DFT results

O vacancy with 2 H atoms added near the interface between SiO₂ and GaN(1-100), at a depth of 0.7 Å in amorphous SiO₂ from interface 1 by HISS (remark: one site in one model; a metastable level in HSE06; the passivant doesn't stay bonded at the defect; the same calculation in HSE06 missed its lab check) -> ε(+4/+3) − E_VBM, GaN 1.76 eV
interstitial H near the interface of Si3N4 on GaN(1-100), 0.8 Å into the amorphous Si3N4 from interface 2, bonded to 1 N at charge +1, bonded to 1 Ga + 1 Si at charge -1 by TASK (remark: one site in one model; the same calculation in HSE06 missed its lab check) -> ε(+1/-1) − E_VBM, GaN 2.94 eV